compound, symmetry, system, functional, volume [Å³/atom]
Ir₅Co, P4/mmm, -, DFT-HSE06, 13.8
VTi₂SiC₄, P3m1, -, DFT-PBEsol, 11.8
Ti₂W, I4/mmm, +3% equibiaxial strain in (001), vdW-DF2, 17.6
SrAgCuSi₂, I4̄m2, -, r2SCAN+SOC, 18.8
MgZn₅Se₆, Cm, -, DFT-r2SCAN, 23.3
Zr3CuAu2Ga3Sn3, P-1, -2% biaxial strain in the (010) plane, DFT-HSE06, 18.5
BaTiN₂, I4̄2d, under 10 GPa, DFT-PBEsol, 15.2
Sc₃C₂, P3̄m1, -, OFR2, 16.3